Computed values

We ran DFT (LDA) on molybdenum substituting for niobium (site 2 of 2) in La1 Nb2 O8 Y1 in C2 (1 in 4) and found that its substitution energy is 3.3 eV.

When aluminum substituting for tin in A15 triniobium tin in Pm-3n (1 in 8) is calculated with PET-MAD-S 1.6 (machine-learned potential), the substitution energy is -0.1 eV.

When nickel substituting for indium in Ga1 In1 Te2 in R-3m (1 in 7) is calculated with optB88-vdW (remark: doubtful: it includes the strain energy of another functional's geometry), the substitution energy is 0.7 eV.

When arsenic substituting for selenium in Se1 Te1 Zn2 in P-4m2 (1 in 8) is calculated with DFT (PBE) (remark: doubtful: it includes the strain energy of another functional's geometry), the substitution energy is 1.7 eV.

We ran SevenNet-l3i5 (machine-learned potential) on indium substituting for lead in B1 lead(II) sulfide (1 in 16) and found that its substitution energy is 0.4 eV.

When platinum substituting for iron in iron palladium (FePd) in R-3m (1 in 16) is calculated with DFT (PBE), the substitution energy is -0.7 eV.

We ran DFT (PBE) on manganese substituting for chromium in Cr1 Nb1 P1 in Pnma (1 in 8) and found that its substitution energy is -0.4 eV.

We ran DFT (PBE) on Ge substituting for P (site 2 of 3) in Nb4AsP3 in Cc (1 in 12) and found that its substitution energy is 1.7 eV.

We ran revPBE on Co substituting for Ga (site 2 of 2) in defect chalcopyrite ZnGa2S4 in I-4 (1 in 10) (remark: doubtful: it includes the strain energy of another functional's geometry) and found that its substitution energy is 2.3 eV.

We ran DFT (PBEsol) on P substituting for O (3-fold site) in MgTiO3 in C2/m (1 in 18) and found that its substitution energy is 7.1 eV.

We ran PET-MAD-S 1.6 (machine-learned potential) on aluminum substituting for gallium (5-fold site) in Ga3 Pt1 Y1 in I-4m2 (1 in 15) and found that its substitution energy is -0.1 eV.

We ran PET-MAD-S 1.6 (machine-learned potential) on chlorine substituting for carbon (site 2 of 3) in C3 W2 Zr2 in R3m (1 in 12) and found that its substitution energy is 1.7 eV.

We ran DFT (PBE) on Sc substituting for W in ZrWMo2Si4 in Pmm2 (1 in 4) and found that its substitution energy is -1.1 eV.

We ran DFT (PBE) on molybdenum substituting for niobium in aluminum niobate (AlNbO4) in Cmmm (under +2% of biaxial strain in the (001) plane ({001} on the underlying tetragonal axes), 1 in 4) and found that its substitution energy is 2.7 eV.

When Br substituting for O (next to 2 Ta) in TaNbO5 in Pm (1 in 20) is calculated with DFT (LDA), the substitution energy is 4.1 eV.

We ran MACE-MPA-0 (machine-learned potential) on silicon substituting for gallium (4-fold site) in Ga3 Rb1 in F222 (1 in 18) and found that its substitution energy is 0.5 eV.